{"compound": "CrUSe3", "space_group": "Pnma", "method": "DFT (r2SCAN)", "occupied Se 4p band center relative to the Fermi level [eV]": -3.45}
{"compound": "Co₂YCP", "space_group": "Cmcm", "method": "DFT (r2SCAN)", "occupied P 3p band center relative to the Fermi level [eV]": -5.26}
{"compound": "ThSiS", "space_group": "I4/mmm", "method": "DFT (r2SCAN)", "occupied S 3p band center relative to the Fermi level [eV]": -4.11}
{"compound": "U₃MnLi₄Se₈", "space_group": "R3̄m", "method": "DFT (r2SCAN)", "occupied Se 4p band center relative to the Fermi level [eV]": -3.41}
{"compound": "Hf₄C₂SbAs", "space_group": "P6̄m2", "method": "DFT (r2SCAN)", "occupied Sb 5p band center relative to the Fermi level [eV]": -3.66, "electron occupation of the 4s subshell per arsenic atom": 1.5, "occupied As 4s band center relative to the Fermi level [eV]": -11.23, "electron occupation of the 4p subshell per arsenic atom": 3.8, "occupied As 4p band center relative to the Fermi level [eV]": -3.16}
{"compound": "Rh₇Yb₄Sb₆", "space_group": "Im3̄m", "method": "DFT (r2SCAN)", "occupied Sb 5s band center relative to the Fermi level [eV]": -10.32, "electron occupation of the 5p subshell per antimony atom": 3.3, "occupied Sb 5p band center relative to the Fermi level [eV]": -3.91}
{"compound": "Cr₂NpSi₂C", "space_group": "P4/mmm", "method": "DFT (r2SCAN)", "occupied Si 3p band center relative to the Fermi level [eV]": -3.50, "electron occupation of the 2p subshell per carbon atom": 3.1, "occupied C 2p band center relative to the Fermi level [eV]": -4.23}
{"compound": "GaCr2Te4", "space_group": "Fd-3m", "method": "r²SCAN+rVV10", "occupied Te 5s band center relative to the Fermi level [eV]": -11.91, "electron occupation of the 5p subshell per tellurium atom": 4.4, "occupied Te 5p band center relative to the Fermi level [eV]": -3.44}
{"compound": "AcHI", "space_group": "R3̄m", "method": "r²SCAN+rVV10", "occupied I 5p band center relative to the Fermi level [eV]": -4.70}
{"compound": "RuPuAsH₂", "space_group": "Cmcm", "method": "DFT (r2SCAN)", "occupied As 4s band center relative to the Fermi level [eV]": -11.87, "electron occupation of the 4p subshell per arsenic atom": 3.3, "occupied As 4p band center relative to the Fermi level [eV]": -4.04, "electron occupation of the 1s subshell per hydrogen atom": 1.0, "occupied H 1s band center relative to the Fermi level [eV]": -5.89}
{"compound": "BiCu6S6", "space_group": "Cm", "method": "DFT (r2SCAN)", "occupied S 3p band center relative to the Fermi level [eV]": -3.49}
{"compound": "In₄HgSe₃", "space_group": "Pmn2₁", "method": "r²SCAN+rVV10", "occupied Se 4p band center relative to the Fermi level [eV]": -3.47}
{"compound": "InSb2Te", "space_group": "C2/m", "method": "r²SCAN+rVV10", "occupied Sb 5p band center relative to the Fermi level [eV]": -3.16, "electron occupation of the 5s subshell per tellurium atom": 1.8, "occupied Te 5s band center relative to the Fermi level [eV]": -11.46, "electron occupation of the 5p subshell per tellurium atom": 4.2, "occupied Te 5p band center relative to the Fermi level [eV]": -3.11}
{"compound": "AgNiLaP₂", "space_group": "P4/nmm", "method": "DFT (r2SCAN)", "occupied Ag 4d band center relative to the Fermi level [eV]": -5.33, "electron occupation of the 3p subshell per phosphorus atom": 3.8, "occupied P 3p band center relative to the Fermi level [eV]": -3.93}
{"compound": "La₅PSe₄", "space_group": "I4/mmm", "method": "r²SCAN+rVV10", "occupied Se 4p band center relative to the Fermi level [eV]": -4.41}
{"compound": "Y₆As₂P₃Se", "space_group": "C2/m", "method": "DFT (r2SCAN)", "occupied P 3p band center relative to the Fermi level [eV]": -3.00, "electron occupation of the 4p subshell per selenium atom": 4.7, "occupied Se 4p band center relative to the Fermi level [eV]": -4.50}
{"compound": "Bi₂PuLi₂Na", "space_group": "P3̄m1", "method": "r²SCAN+rVV10", "occupied Bi 6p band center relative to the Fermi level [eV]": -2.07}
{"compound": "BiSnY₂", "space_group": "Cmcm", "method": "r²SCAN+rVV10", "occupied Bi 6s band center relative to the Fermi level [eV]": -10.87, "electron occupation of the 6p subshell per bismuth atom": 3.8, "occupied Bi 6p band center relative to the Fermi level [eV]": -2.34}
{"compound": "MnYBa₃S₆", "space_group": "R3̄c", "method": "r²SCAN+rVV10", "occupied S 3p band center relative to the Fermi level [eV]": -2.53}
{"compound": "ordered Y₃PTe₁.₅S₀.₅", "space_group": "C2/m", "method": "r²SCAN+rVV10", "occupied Te 5p band center relative to the Fermi level [eV]": -3.99, "electron occupation of the 3p subshell per sulfur atom": 4.6, "occupied S 3p band center relative to the Fermi level [eV]": -5.47}
{"compound": "La4Bi2SbSe", "space_group": "P2/m", "method": "r²SCAN+rVV10", "occupied Se 4p band center relative to the Fermi level [eV]": -4.13}
{"compound": "AuSmAs₂", "space_group": "Pnma", "method": "DFT (r2SCAN)", "occupied As 4p band center relative to the Fermi level [eV]": -3.11}
{"compound": "NpSb₂", "space_group": "Cmce", "method": "r²SCAN+rVV10", "occupied Sb 5p band center relative to the Fermi level [eV]": -2.51}
{"compound": "La6SiSb2Te3", "space_group": "C2/m", "method": "r²SCAN+rVV10", "occupied Sb 5s band center relative to the Fermi level [eV]": -9.18, "electron occupation of the 5p subshell per antimony atom": 3.7, "occupied Sb 5p band center relative to the Fermi level [eV]": -2.31, "electron occupation of the 5s subshell per tellurium atom": 1.6, "occupied Te 5s band center relative to the Fermi level [eV]": -11.89, "electron occupation of the 5p subshell per tellurium atom": 4.5}